DFT results

Within HSE06 (relaxed in HSE06), Cl_i in a-Ga-Zn-O (Ga:Zn = 5:1) (Fermi level at the conduction band minimum, against ½Cl2) (remark: a learned potential made the glass; not checked against measurements) is found to have a standard deviation over sites of the formation energy (charge -1) of 0.23 eV.
an O vacancy in amorphous In-W oxide (In:W = 5:1) (Fermi level at the conduction band minimum, against ½O2) was studied in HISS (remark: a learned potential made the glass; not checked against measurements; single trapped electrons weren't searched, and may be lower in hybrids), where its standard deviation over sites of the formation energy (charge +2) equals 0.70 eV.
oxygen vacancy in amorphous indium–yttrium oxide (In:Y atomic ratio 5:1) (Fermi level at the conduction band minimum, against ½O2) was studied in DD-PBE0 (remark: a learned potential made the glass; not checked against measurements; some of its traps are shallow in r2SCAN, and may ionise in a larger cell; at some sites another trap is over 1 eV lower), where its standard deviation over sites of the formation energy (charge 0) equals 1.01 eV.
Within HSE06 (relaxed in HSE06), chlorine interstitial (Cl_i) in low-density amorphous InGaZnO4, density 5.24 g/cc (Fermi level at the conduction band minimum, against ½Cl2) (remark: a learned potential made the glass; not checked against measurements) is found to have a standard deviation over sites of the formation energy (charge -1) of 0.22 eV.
Within HISS, oxygen vacancy in amorphous gallium–tin oxide (Ga:Sn atomic ratio 1:1) (Fermi level at the conduction band minimum, against ½O2) (remark: a learned potential made the glass; not checked against measurements; some of its traps are shallow in r2SCAN, and may ionise in a larger cell; at some sites another trap is over 1 eV lower) is found to have a standard deviation over sites of the formation energy (charge 0) of 0.59 eV.
Within HSE06 (relaxed in HSE06), interstitial hydrogen in amorphous indium gallium zinc oxide (In:Ga:Zn = 4:1:1) (Fermi level at the conduction band minimum, against ½H2) (remark: a learned potential made the glass; not checked against measurements) is found to have a standard deviation over sites of the formation energy (charge +1) of 0.23 eV.
hydrogen-occupied oxygen vacancy (one H) in a-In-Sn-Zn-O, metal atomic ratio In:Sn:Zn = 4:1:1 (Fermi level at the conduction band minimum, against ½O2 and ½H2) was studied in DFT-r2SCAN (remark: a learned potential made the glass; not checked against measurements; some of its traps are shallow in r2SCAN, and may ionise in a larger cell; at some sites another trap is over 1 eV lower), where its standard deviation over sites of the formation energy (charge -1) equals 0.74 eV.
H_i in a-In-Sc-O (In:Sc = 5:1) (Fermi level at the conduction band minimum, against ½H2) was studied in DD-PBE0 (remark: a learned potential made the glass; not checked against measurements), where its standard deviation over sites of the formation energy (charge +1) equals 0.11 eV and its standard deviation over sites of the formation energy (charge -1, counting only the hydride at -1) equals 0.34 eV.